Task: estimate the HSE06 result for a chromium atom occupying a hafnium lattice site in ordered Hf0.5Zr0.5O2 (space group Pc) (polar orthorhombic phase, Hf and Zr in alternate (001) planes, charge +1, spin 1/2, about C1 symmetry, nucleus: O with 1 Cr at 1.61 Å, 1 Hf at 2.61 Å and 1 Zr at 2.70 Å, 1.61 Å from the atom with the most spin) (remark: may be spin-contaminated).
Answer: isotropic ¹⁷O hyperfine coupling a 16.8 MHz, axial ¹⁷O hyperfine coupling b (A∥ = a + 2b) -12.4 MHz, quadrupole coupling eQVzz/h of ¹⁷O 1.18 MHz, field-gradient asymmetry η 0.27, net spin on the atom (in its Voronoi cell) -0.214 electrons and net s spin on the atom (in its PAW sphere) -0.004 electrons

Task: estimate the PBEsol on HSE06 geometries result for the tin–calcium complex (Sn_Hf–Ca_Hf) in monoclinic hafnia (charge -1, spin 1/2, about C1 symmetry, nucleus: O with 1 Sn at 2.00 Å, 1 Hf at 2.09 Å, 1 O at 2.16 Å and 1 Ca at 2.44 Å, with the most spin) (remark: this charge is never the stable one).
Answer: isotropic ¹⁷O hyperfine coupling a -31.1 MHz, axial ¹⁷O hyperfine coupling b (A∥ = a + 2b) -67.6 MHz and net spin on the atom (in its Voronoi cell) 0.437 electrons

Q: What does DD-PBE0 on HSE06 geometries give for the vacancy–hafnium complex (v_O–Hf_Al) in alpha-aluminum oxide (charge -2, spin 1/2, about C1 symmetry, nucleus: O with 4 Al at 1.86 to 2.03 Å, 3.39 Å from the atom with the most spin)?
A: The isotropic ¹⁷O hyperfine coupling a is -47.7 MHz, the axial ¹⁷O hyperfine coupling b (A∥ = a + 2b) is -4.86 MHz, the quadrupole coupling eQVzz/h of ¹⁷O is 1.95 MHz and the net spin on the atom (in its Voronoi cell) is 0.038 electrons.

Q: What does PBEsol on HSE06 geometries give for the tantalum–scandium complex (Ta_Zr–Sc_Zr) in monoclinic zirconium dioxide (charge -1, spin 1/2, about C1 symmetry, nucleus: O with 3 Zr at 2.15 to 2.27 Å and 1 Ta at 2.16 Å, 2.16 Å from the atom with the most spin)?
A: The isotropic ¹⁷O hyperfine coupling a is 1.22 MHz, the axial ¹⁷O hyperfine coupling b (A∥ = a + 2b) is -3.40 MHz, the quadrupole coupling eQVzz/h of ¹⁷O is -1.23 MHz and the net spin on the atom (in its Voronoi cell) is 0.037 electrons.